Calculated properties

With PBEsol, we obtain for Ca2AsH [P-6m2] (under an applied pressure of 6 GPa) a directionally averaged hole effective mass (harmonic mean) of 0.997 m₀.